Simulation summary

Compound & Symmetry & System & Method & Remark & Result \\
\hline
L10 NiFe & P4/mmm, #123 & -2.4% isotropic strain within the (001) plane & MEAM (force field) & - & energy relative to the unstrained cell 15.52 meV/atom; mean in-plane stress, positive in tension -9.312 GPa \\
Bi1 Ge1 Sb1 Te4 & R3m, #160 & ε_[1-100] = +1.2%, uniaxial & rev-vdW-DF2 & - & energy relative to the unstrained cell 0.687 meV/atom; uniaxial stress, positive in tension 0.604 GPa \\
O2 Pb1 Sn1 & - & 2D sheet, isotropic in-plane strain of +2% & PET-MAD-S 1.6 (machine-learned potential) & - & energy relative to the unstrained cell 6.888 meV/atom; mean in-plane stress, positive in tension 1.405 N/m \\
Ba1 O6 Sr1 Zr2 & Pmm2, #25 & ε_[001] = +3%, uniaxial & MACE-MPA-0 (machine-learned potential) & - & energy relative to the unstrained cell 5.956 meV/atom; uniaxial stress, positive in tension 3.542 GPa \\
Ni2 P1 & P-62m, #189 & ε_[0001] = -3.6%, uniaxial & PBE & doubtful & energy relative to the unstrained cell 5.107 meV/atom \\
β-Si3N4 & P6_3/m, #176 & -0.75% isotropic strain within the (0001) plane & PBE & - & energy relative to the unstrained cell 2.048 meV/atom; mean in-plane stress, positive in tension -4.105 GPa \\
ZrS3 & P21/m & -2% biaxial strain in the (001) plane & r2SCAN+D3(BJ) & - & energy relative to the unstrained cell 8.159 meV/atom; mean in-plane stress, positive in tension -3.244 GPa \\
2H-WSe2 & - & +2% isotropic strain within the (0001) plane & GFN1-xTB (tight binding) & - & energy relative to the unstrained cell 9.195 meV/atom; mean in-plane stress, positive in tension 3.765 GPa \\
F5 In1 O1 Sb1 & C2/m, #12 & under +2.25% shear between [001] and [010] & SevenNet-0 (machine-learned potential) & - & energy relative to the unstrained cell 0.251 meV/atom; shear stress 0.241 GPa \\
BaPI & Cc & +2.4% biaxial strain in the (100) plane & SevenNet-l3i5 (machine-learned potential) & - & energy relative to the unstrained cell 2.873 meV/atom; mean in-plane stress, positive in tension 0.456 GPa \\
beta-quartz SiO2 & - & +1% isotropic strain within the (0001) plane & Tersoff (force field) & - & energy relative to the unstrained cell 0.934 meV/atom; mean in-plane stress, positive in tension 1.047 GPa \\
Al1 As3 B1 Ga1 & P3m1, #156 & +1.6% isotropic strain within the (0001) plane & PBE & - & energy relative to the unstrained cell 5.055 meV/atom; mean in-plane stress, positive in tension 2.420 GPa \\